tetragonal Cs$_2$IrClBr$_5$ [I4mm, No. 107] by r2SCAN meta-GGA -> V/N 33.9 Å^3/atom
ZrCr2Al4 [I4/mmm], neutral Zr-on-Al antisite, 28-atom cell, from the pure elements by PET-OMat-S (machine-learned potential) -> defect formation energy 1.67 eV
bismuth selenobromide, neutral Br vacancy (V$_\text{Br}$) in a sheet, cell size N$_{atoms}$ = 36 by GGA-PBEsol -> net magnetic moment of the simulation cell (spin only) 0.993 Bohr magnetons
tetragonal copper(II) oxide [P4$_2$/mmc, No. 131], W incorporated on the Cu sublattice (W$_\text{Cu}$), 1 out of 16 by r²SCAN+rVV10 -> density of states N(E) averaged over approximately E$_F$ ± 0.4 eV 0.642 states/eV per atom
cubic platinum [Fm-3m, No. 225], substitutional Si atom (Si$_\text{Pt}$), 1 out of 27 by r2SCAN meta-GGA -> a-axis length 3.931 Å, average nearest-neighbor distance at the 12-coordinate dopant site 2.732 Å, volumetric strain based on volume per atom -0.708 %
orthorhombic AuAg$_5$Zn$_6$ [Cmmm, No. 65], (010) slab, 6.6 Å thick film by GGA-PBEsol -> electron work function 4.65 eV
ScAu, (110) film, about 14 Å thick, with Li for the outermost Sc by optB88-vdW -> electron work function 3.59 eV
trigonal Pb$_4$Sn$_2$S$_3$Te$_3$ [P3m1, No. 156] by r2SCAN meta-GGA -> theoretical widest band gap in the vicinity of the Fermi level 0.378 eV, theoretical E$_{gap}$ (HOMO-LUMO) 0.378 eV
orthorhombic In$_2$NAs [Pmc2$_1$, No. 26], (110) slab, 16.9 Å thick film by GGA-PBEsol -> electron affinity (EA) 4.70 eV
BiSF, O incorporated on the S sublattice (O$_\text{S}$) in a sheet, 25% O doping by MS0 -> theoretical widest band gap in the vicinity of the Fermi level 1.887 eV, theoretical E$_{gap}$ (HOMO-LUMO) 1.887 eV
tetragonal La$_5$GaSe$_4$ [I4/m, No. 87], S incorporated on the Se sublattice (S$_\text{Se}$), 1 out of 12 by HSE06 hybrid DFT -> density of states N(E) averaged over approximately E$_F$ ± 0.4 eV 0.341 states/eV per atom
Bi$_2$Sb$_2$TeSe$_5$, nanosheet by GGA-PBEsol -> mixing enthalpy ΔH$_{mix}$ with respect to BiSbTe$_3$ and BiSbSe$_3$ in the same 2D structure 20.60 meV atom⁻¹
triclinic HgTeCl [P-1, No. 2], nanosheet, thickness of 4 layers by r²SCAN+D3(BJ) -> CBM effective mass 0.20 m_e
trigonal Al$_2$AsSb [P3m1, No. 156], neutral As vacancy (V$_\text{As}$) (site 1 of 2), supercell size: 32 atoms, reference: pure elements by PET-OMat-S (machine-learned potential) -> defect formation energy 3.58 eV
rhombohedral Sc$_4$HfAl$_2$ [R-3m, No. 166], (0001) slab, 21.8 Å thick film by HSE06 hybrid DFT -> electron work function 3.00 eV
monoclinic Ti$_8$CoNi$_3$ [C2/m, No. 12] by HSE06 hybrid DFT -> theoretical band-gap energy 0.00 eV
monoclinic Sr$_2$MoO$_5$ [C2/m, No. 12], Rb incorporated on the Sr sublattice (Rb$_\text{Sr}$) (6-fold site), 1 out of 8 by r2SCAN meta-GGA -> net magnetic moment of the simulation cell (spin only) 1 Bohr magnetons, maximum local spin moment 0.466 Bohr magnetons
monoclinic Ba$_2$SbSnP [P2$_1$/m, No. 11], (100) slab, 7.4 Å thick film by TM -> theoretical band-gap energy 0.46 eV
GaAl7P8 [P-42m], Hg substituting for Al (site 2 of 4), 1 in 14 by r2SCAN meta-GGA -> a-axis length 5.472 Å, c-axis lattice parameter 11.09 Å, average nearest-neighbor distance at the 4-coordinate dopant site 2.532 Å, volumetric strain based on volume per atom 1.124 %
Ti4CrN5 [I4/mmm], (001) surface, 10.4 Å film by r2SCAN meta-GGA (remark: not the ground state) -> surface energy 1.65 J/m²
tetragonal RhSn$_4$ [I4$_1$/acd, No. 142], (110) slab, 8.9 Å thick film by r²SCAN+D3(BJ)-ATM -> density of states N(E) averaged over approximately E$_F$ ± 0.2 eV 0.358 states/eV per atom
orthorhombic Al$_4$PAs$_3$ [Pmn2$_1$, No. 31], Ti incorporated on the Al sublattice (Ti$_\text{Al}$) (site 3 of 4), 1 out of 16 by DD-RSH-CAM -> net magnetic moment of the simulation cell (spin only) 1 Bohr magnetons, maximum local spin moment 0.855 Bohr magnetons
tetragonal MoFe$_2$Pt$_3$ [P4/mmm, No. 123] by PBEsol+DMFT -> highest long-lived on-site d-electron moment in the paramagnetic (PM) phase 2.660 Bohr magnetons, max. instantaneous d moment 2.858 Bohr magnetons
monoclinic Y$_2$Nb$_2$C$_3$ [C2/m, No. 12], (001) slab, 10.9 Å thick film by v2-sregTM -> electron work function 3.76 eV